Calculated properties

Compound & Symmetry & Case & Theory & Density of states within about 0.4 eV of the Fermi level [states/eV per atom] & Energy relative to the P4/mmm order [meV/atom] \\
\hline
Ti3Ru2Cu & I4/mmm & I4/mmm-ordered, unlike-pair fraction 56% & PBEsol & 0.700 & 15.48 \\